DFT results

crystal; symmetry; theory; result; experiment
palladium boride (Pd₈B); No. 225; r²SCAN; "mass density 11.12 g/cm^3; cohesive energy (E_coh) 4.45 eV atom⁻¹; N(E_F) 0.851 per eV per atom"; -
YHfAu6; P4mm; r²SCAN; "mass density 15.72 g/cm^3; cohesive energy (E_coh) 4.44 eV atom⁻¹; N(E_F) 0.321 per eV per atom"; -
niobium palladium telluride (NbPd₃Te); No. 47; r²SCAN; "mass density 9.17 g/cm^3; signed distance to the hull of all other phases (positive above) 58 meV atom⁻¹; cohesive energy (E_coh) 4.60 eV atom⁻¹; N(E_F) 0.45 per eV per atom"; -
sodium scandium telluride (NaSc₂Te₄); No. 166; r²SCAN+rVV10; "mass density 5.04 g/cm^3; cohesive energy (E_coh) 4.04 eV atom⁻¹; N(E_F) 0.363 per eV per atom"; -
Zr₂BN; No. 194; r²SCAN; "mass density 6.63 g/cm^3; cohesive energy (E_coh) 6.94 eV atom⁻¹; N(E_F) 0.34 per eV per atom"; -
RbMgBi; P4/nmm; r²SCAN+rVV10; "mass density 5.02 g/cm^3; signed distance to the hull of all other phases (positive above) -148 meV atom⁻¹; cohesive energy (E_coh) 2.35 eV atom⁻¹"; -
lanthanum lutetium sulfide (LaLuS₃); No. 62; r²SCAN; "mass density 5.85 g/cm^3; cohesive energy (E_coh) 5.84 eV atom⁻¹"; -
Ba2Ti3O8; C2/m; r²SCAN; "mass density 4.83 g/cm^3; signed distance to the hull of all other phases (positive above) 76 meV atom⁻¹; cohesive energy (E_coh) 6.45 eV atom⁻¹"; Ba2Ti3O8 (phase not stated): density = 5.91 g/cm³